Computed values

According to r2SCAN+rVV10, CuPd(110) on C-ended WC(0001) (tungsten carbide structure) has an interfacial cleavage energy of 4.56 J/m^2, a work of adhesion (lesser of the work of separation and twice the metal surface energy) of 3.90 J/m^2, a wetting angle of 0 deg and an interfacial distance of 1.54 Å. At the r2SCAN+rVV10 level, Cu3Au (111) on top of ZrO2 (001) (baddeleyite type) (remark: this method failed a lab check: a work of adhesion's change between two substrates) shows an interfacial cleavage energy of 0.90 J/m^2, a work of adhesion (lesser of the work of separation and twice the metal surface energy) of 0.90 J/m^2 and a wetting angle of 116 deg. At the r2SCAN+rVV10 level, Pt (001) on top of rock salt-type NaCl (001) (remark: this method failed a lab check: a work of adhesion's change between two substrates) shows an interfacial cleavage energy of 0.59 J/m^2, a work of adhesion (lesser of the work of separation and twice the metal surface energy) of 0.59 J/m^2 and a wetting angle of 140 deg. According to r2SCAN+rVV10, P213 PtAl(100) on Fm-3m PbSe(100) (remark: this method failed a lab check: work of separation) has a work of separation (WoS) of 0.99 J/m^2. At the r2SCAN+rVV10 level, P4/nmm BaHBr (101) covered by P-4m2 AlInP2 (100) [zincblende (110)] shows a work of separation (WoS) of 0.81 J/m^2, a shortest nearest-neighbour distance across the interface of 1.72 Å and a dipole potential step across the interface of 1.54 eV. According to r2SCAN+rVV10, Pm-3m VIr3 (111) covered by I4/mcm Hf2Ge (112) has a work of separation (WoS) of 4.53 J/m^2, a shortest nearest-neighbour distance across the interface of 2.56 Å and a work function difference (Hf2Ge minus VIr3) of -1.77 eV. At the r2SCAN+rVV10 level, P4_2/mnm Bi2MgO6 (110) covered by Fm-3m Au (110) (remark: this method failed a lab check: work of separation) shows a work of separation (WoS) of 1.56 J/m^2. According to r2SCAN+rVV10, C2/c Bi2Se3O10 (100) covered by Fm-3m PrN (100) has a work of separation (WoS) of 0.88 J/m^2, a shortest nearest-neighbour distance across the interface of 1.72 Å and a dipole potential step across the interface of -2.20 eV. At the r2SCAN+rVV10 level, P-421c Pd4S(110) on Fm-3m Pt(111) shows a work of separation (WoS) of 3.50 J/m^2, a shortest nearest-neighbour distance across the interface of 2.65 Å and a work function difference (Pd4S minus Pt) of -1.08 eV. According to r2SCAN+rVV10, P4/nmm WO3 (001) covered by F-43m GaP (100) has a work of separation (WoS) of 1.18 J/m^2, a shortest nearest-neighbour distance across the interface of 1.91 Å and a dipole potential step across the interface of -0.17 eV. At the r2SCAN+rVV10 level, P-3m1 PtSe2 (0001) covered by Fm-3m Pd (111) shows a work of separation (WoS) of 1.77 J/m^2, a shortest nearest-neighbour distance across the interface of 2.38 Å and a work function difference (Pd minus PtSe2) of 0.40 eV. According to r2SCAN+rVV10, Fm-3m Pd (111) covered by Pnma Ni2Si (001) has a work of separation (WoS) of 4.44 J/m^2, a shortest nearest-neighbour distance across the interface of 2.29 Å and a work function difference (Ni2Si minus Pd) of -0.27 eV.